[DFT-PBEsol] Al2 Co1 Fe1, film with its surfaces parallel to the (110) planes, about 8 Å thick, with Ir for the outermost Co: work function = 4.91 eV
[DFT-r2SCAN] Pd2 Sn3 Sr3(010) surface (C2/m, #12), 11.7 Å film: work function = 3.64 eV
[DFT-HSE06] ordered Zr2Ge0.5Si0.5(101) surface (P4/mcc, #124), 8.3 Å film: work function = 3.33 eV
[optPBE-vdW] Os2 U1(10-10) surface (P63/mmc, #194), 4.7 Å film: work function = 3.87 eV
[BEEF-vdW] BaNiGa2 (R-3m), (10-10) surface, 7.2 Å film: work function = 3.45 eV
[DFT-PBEsol] F6 Rb2 Rh1(11-20) surface (P-3m1, #164), 11.8 Å film: work function = 5.85 eV
[DFT (LDA)] Hf1 Se6 Ta1 Ti1 (Cm, #8), free-standing 2D crystal, 1 layer: work function = 5.29 eV
[DFT-PBEsol] Ge1 S1, copper-for-germanium substitution (Cu_Ge) in a sheet, 1 in 16 (remark: doubtful): work function = 6.16 eV
[DFT-HSE06] Pd1 Sb1 Zr1(001) surface (Pnma, #62), 4.0 Å film: work function = 3.87 eV
[DFT-PBEsol] Ga2 Y1 Zn2(100) surface (P4/nmm, #129), 6.1 Å film (remark: doubtful: the cells may differ in a second way, such as a distortion that only some of them made, so their differences needn't come from the stated change): work function = 3.91 eV
[DFT-PBEsol] MoCu5 (P4/mmm), (110) surface, 9.0 Å film: work function = 4.53 eV
[DFT-r2SCAN] Au6 Ca2 Sb1(10-10) surface (P-3m1, #164), 11.0 Å film: work function = 3.81 eV